Computed values

With DFT-PBE, we obtain for Mg2ScGa3O8 (Cm, No. 8) ((001) biaxial strain, ε = -0.75%) a maximum first-shell Ga–neighbour separation r_max of 2.114 Å and an out-of-plane strain normal to (001) of 0.824 %.

With DFT-r2SCAN, we obtain for GaAl2N3 (C222, No. 21) (P = 7.5 GPa) a maximum first-shell Ga–neighbour separation r_max of 1.931 Å and a ΔV/V_0 of -3.330 %.